DFT results

| Formula | Space group | Method | Result |
|---|---|---|---|
| Bi4MgTe7 | P-3m1, trigonal | r²SCAN+rVV10 | rms displacement along one axis at 0 K (Bi) 0.038 Å; rms displacement along one axis at 0 K (Mg) 0.067 Å; rms displacement along one axis at 0 K (Te) 0.041 Å |
| NiCuSb2 | P-3m1, trigonal | r²SCAN | rms displacement along one axis at 0 K (Ni) 0.044 Å; rms displacement along one axis at 0 K (Cu) 0.048 Å; rms displacement along one axis at 0 K (Sb) 0.037 Å |
| AlZr3N2 | P63/mmc, hexagonal | r²SCAN | rms displacement along one axis at 0 K (Al) 0.057 Å; rms displacement along one axis at 0 K (Zr) 0.032 Å; rms displacement along one axis at 0 K (N) 0.052 Å |
| Sr3MnTiO7 | I4mm, tetragonal | r²SCAN+U | rms displacement along one axis at 0 K (Sr) 0.038 Å; rms displacement along one axis at 0 K (Mn) 0.035 Å; rms displacement along one axis at 0 K (Ti) 0.037 Å; rms displacement along one axis at 0 K (O) 0.058 Å |
| o-terbium manganite | - | r²SCAN+U | rms displacement along one axis at 0 K (Tb) 0.031 Å; rms displacement along one axis at 0 K (Mn) 0.037 Å; rms displacement along one axis at 0 K (O) 0.054 Å |
| MgAs2 | I4122 | r²SCAN | rms displacement along one axis at 0 K (Mg) 0.063 Å; rms displacement along one axis at 0 K (As) 0.044 Å |
| Ba3Nb2MoO9 | P-3m1 | r²SCAN+U | rms displacement along one axis at 0 K (Ba) 0.036 Å; rms displacement along one axis at 0 K (Nb) 0.030 Å; rms displacement along one axis at 0 K (Mo) 0.030 Å; rms displacement along one axis at 0 K (O) 0.057 Å |
| Cd2(SeO3)F2 | Pnma, orthorhombic | r²SCAN | rms displacement along one axis at 0 K (Cd) 0.040 Å; rms displacement along one axis at 0 K (Se) 0.040 Å; rms displacement along one axis at 0 K (O) 0.065 Å; rms displacement along one axis at 0 K (F) 0.069 Å |